Simulation summary

Within a collision-limit estimate on r2SCAN-D4//PBE0-D3(BJ) with Lindemann falloff, the gas-phase reaction Al(EtCp)Cl2 → Al(EtCp)Cl + Cl (remark: not checked against measurements) is found to have a log10 of the upper limit to the rate constant in s⁻¹ at 300 °C in 100 Pa of N2 of -25.3.